First-principles data

We ran PBEsol on the (110) facet of W3Nb [Fm-3m] (9.0 Å thick layer) and found that its DOS near E_F (about ±0.2 eV) is 0.698 states/eV per atom.
We ran mBEEF on the (010) surface of HfZr2TiN2 [Amm2] (15.2 Å film) and found that its DOS near E_F (about ±0.2 eV) is 0.679 states/eV per atom.
We ran PBEsol on the (010) surface of VTaO4 [P21/c] (9.4 Å film) and found that its DOS near E_F (about ±0.2 eV) is 0.455 states/eV per atom, its near-E_F spin polarization is 99.96 % and its maximum spin magnetic moment on a single atom is 1.644 μB.
We ran LDA on the (11-20) surface of YPtP [P-6m2] (8.2 Å film) and found that its DOS near E_F (about ±0.2 eV) is 0.376 states/eV per atom.
When BiSn3In [P21/m] is calculated with PBEsol, the DOS near E_F (about ±0.2 eV) is 0.522 states/eV per atom.
We ran r2SCAN on the (11-20) facet of Sn2Zr4CN [P-3m1] (8.3 Å thick layer) and found that its DOS near E_F (about ±0.2 eV) is 0.455 states/eV per atom.
We ran WC on the (010) surface of CoPdAu2Sn4 [C2/m] (10.3 Å film) and found that its DOS near E_F (about ±0.2 eV) is 0.672 states/eV per atom.
We ran v2-sregTM on the (10-10) surface of Mg6Y2Zr [P6/mmm] (7.7 Å film) and found that its DOS near E_F (about ±0.2 eV) is 1.240 states/eV per atom.
We ran r2SCAN on the (001) facet of Ni2Fe [Cmcm] (7.0 Å thick layer) and found that its DOS near E_F (about ±0.2 eV) is 0.715 states/eV per atom, its near-E_F spin polarization is -58.34 % and its maximum spin magnetic moment on a single atom is 3.293 μB.
When the (101) surface of Ca2Mg3La [P4/mmm] (11.1 Å film) is calculated with HSE12s, the DOS near E_F (about ±0.2 eV) is 0.926 states/eV per atom.
When YCo2Ga2 [P4/nmm] is calculated with PBEsol, the DOS near E_F (about ±0.2 eV) is 0.681 states/eV per atom, the modulus of rigidity (Hill average) is 38.62 GPa, the Hill Young's modulus E_H is 105.5 GPa, the C11 is 184.9 GPa, the C12 is 85.17 GPa and the C13 is 116.8 GPa.
When the (110) facet of GaZn2Ti3 [P4/mmm] (7.9 Å thick layer) is calculated with PBEsol, the DOS near E_F (about ±0.2 eV) is 1.210 states/eV per atom.
We ran vdW-DF-C09 on the (110) facet of Ru2NbZr [Fm-3m] (4.5 Å thick layer) and found that its DOS near E_F (about ±0.2 eV) is 0.870 states/eV per atom.
We ran PBEsol on the (100) surface of MgTiIrPt [I-4m2] (6.2 Å film) and found that its DOS near E_F (about ±0.2 eV) is 0.756 states/eV per atom.
When the (010) facet of Mo3TaTi [Fmm2] (9.1 Å thick layer) is calculated with vdW-DF (remark: doubtful: the average over energy may be far from the value at the Fermi level itself, and can even change the other way), the DOS near E_F (about ±0.2 eV) is 1.030 states/eV per atom.
When the (110) facet of PtLa [Fm-3m] (8.4 Å thick layer) is calculated with r2SCAN+SOC, the DOS near E_F (about ±0.2 eV) is 0.619 states/eV per atom.
We ran PBEsol on the (100) facet of Y4N3 [I4/mmm] (4.9 Å thick layer) and found that its DOS near E_F (about ±0.2 eV) is 0.727 states/eV per atom.
When the (100) facet of Pd2YSi [Pnma] (7.3 Å thick layer) is calculated with r2SCAN+SOC, the DOS near E_F (about ±0.2 eV) is 0.770 states/eV per atom.
When the (100) surface of Zr4NiGe [I422] (6.5 Å film) is calculated with r2SCAN, the DOS near E_F (about ±0.2 eV) is 0.999 states/eV per atom.
We ran HSE06 on the (110) facet of InAuMg [F-43m] (11.4 Å thick layer) (remark: doubtful) and found that its DOS near E_F (about ±0.2 eV) is 0.387 states/eV per atom.
We ran mBEEF on the (100) facet of Bi2SnAu [Pmmn] (3.9 Å thick layer) (remark: doubtful) and found that its DOS near E_F (about ±0.2 eV) is 0.498 states/eV per atom.
We ran HSE06 on Co3Fe5 [I4/mmm] and found that its DOS near E_F (about ±0.2 eV) is 0.276 states/eV per atom, its near-E_F spin polarization is -23.28 % and its maximum spin magnetic moment on a single atom is 3.135 μB.
When the (110) facet of Zn4CoHf5 [P4/mmm] (4.6 Å thick layer) is calculated with PBEsol, the DOS near E_F (about ±0.2 eV) is 1.097 states/eV per atom.
When Ag4CoSc5 [P4/mmm] is calculated with HSE06, the DOS near E_F (about ±0.2 eV) is 0.547 states/eV per atom, the near-E_F spin polarization is 5.90 % and the maximum spin magnetic moment on a single atom is 1.704 μB.
We ran PBEsol+SOC on the (100) facet of BiUTe [P4/nmm] (4.3 Å thick layer) and found that its DOS near E_F (about ±0.2 eV) is 1.723 states/eV per atom, its maximum spin magnetic moment on a single atom is 2.225 μB and its maximum on-site orbital magnetic moment (absolute value) is 3.245 μB.
When the (110) surface of Hf3ZrFe4 [P4/mmm] (11.0 Å film) is calculated with PBEsol, the DOS near E_F (about ±0.2 eV) is 0.937 states/eV per atom.
When the (100) surface of Ba2Rh [P42/mnm] (10.7 Å film) is calculated with PBEsol, the DOS near E_F (about ±0.2 eV) is 0.894 states/eV per atom.
When a thin film exposing the (100) face of NiCo2W (film thickness ca. 9 Å, Miller indices {110} in the underlying tetragonal lattice, Fe substitution at the outermost Co positions) is calculated with GAM, the DOS near E_F (about ±0.2 eV) is 1.099 states/eV per atom, the near-E_F spin polarization is -45.16 % and the maximum spin magnetic moment on a single atom is 2.709 μB.
We ran vdW-DF-C09 on Zn2CuAg [R-3m] and found that its DOS near E_F (about ±0.2 eV) is 0.264 states/eV per atom and its Fermi velocity averaged over the Fermi surface is 11.33 10⁵ m/s.
When Cu2Co [P2/m] is calculated with HSE06, the DOS near E_F (about ±0.2 eV) is 0.219 states/eV per atom, the near-E_F spin polarization is -7.23 % and the maximum spin magnetic moment on a single atom is 2.216 μB.
When the (001) surface of AuCu3Al2 [I41/amd] (23.0 Å film) is calculated with HSE12s (remark: doubtful), the DOS near E_F (about ±0.2 eV) is 0.212 states/eV per atom.
When LaRuCo2 [R3m] is calculated with PBEsol, the DOS near E_F (about ±0.2 eV) is 0.934 states/eV per atom, the Fermi velocity averaged over the Fermi surface is 2.568 10⁵ m/s, the near-E_F spin polarization is -33.68 %, the modulus of rigidity (Hill average) is 44.81 GPa, the Hill Young's modulus E_H is 118.6 GPa and the C11 is 252.4 GPa.